[r2SCAN+rVV10, harmonic] RbScF4 (space group Cmc2_1, No. 36): lowest zone-centre optical mode frequency calculated with r2SCAN (negative if imaginary) = 43 1/cm, ω_max(Γ) (r2SCAN, no LO-TO splitting) = 589 1/cm, r2SCAN frequency of the softest cell-doubling mode (imaginary shown as negative) = 28 1/cm, max. imag. phonon freq. (r2SCAN, listed as negative, 0 if none) = 0 1/cm, maximum phonon wavenumber at the r2SCAN level = 619 1/cm, centre of gravity of the r²SCAN vibrational density of states = 241 1/cm
[r2SCAN+rVV10, harmonic] diboron trioxide (space group Cc, No. 9): lowest zone-centre optical mode frequency calculated with r2SCAN (negative if imaginary) = 47 1/cm, ω_max(Γ) (r2SCAN, no LO-TO splitting) = 1307 1/cm, r2SCAN frequency of the softest cell-doubling mode (imaginary shown as negative) = 31 1/cm, max. imag. phonon freq. (r2SCAN, listed as negative, 0 if none) = 0 1/cm, maximum phonon wavenumber at the r2SCAN level = 1619 1/cm, centre of gravity of the r²SCAN vibrational density of states = 710 1/cm
[r2SCAN, harmonic] calcium tetrafluoroberyllate (space group I4_1/a, No. 88): lowest zone-centre optical mode frequency calculated with r2SCAN (negative if imaginary) = 141 1/cm, ω_max(Γ) (r2SCAN, no LO-TO splitting) = 790 1/cm, r2SCAN frequency of the softest cell-doubling mode (imaginary shown as negative) = 101 1/cm, max. imag. phonon freq. (r2SCAN, listed as negative, 0 if none) = 0 1/cm, maximum phonon wavenumber at the r2SCAN level = 911 1/cm, centre of gravity of the r²SCAN vibrational density of states = 362 1/cm
[r2SCAN, harmonic] SnBrCl (space group Amm2, No. 38) (remark: relaxed again to a c axis 6% longer than its try's): lowest zone-centre optical mode frequency calculated with r2SCAN (negative if imaginary) = -31 1/cm, ω_max(Γ) (r2SCAN, no LO-TO splitting) = 250 1/cm, r2SCAN frequency of the softest cell-doubling mode (imaginary shown as negative) = -39 1/cm, max. imag. phonon freq. (r2SCAN, listed as negative, 0 if none) = -39 1/cm, maximum phonon wavenumber at the r2SCAN level = 282 1/cm